First-principles data

With r²SCAN+rVV10, we obtain for triclinic Fe2(CH4N2S)2(NO)4(S2O3) (space group P-1, #2) a maximum magnetic moment on an individual atom of 1.79 μ_B, a saturation magnetic polarisation Js of 0.00 T and a ferromagnetic stabilization energy relative to the lowest competing magnetic order of -115 meV per magnetic atom. Calculations on hexagonal B1 O3 Tl3 (space group P6_3/m, #176) with r²SCAN+rVV10 yield a B0 of 29 GPa.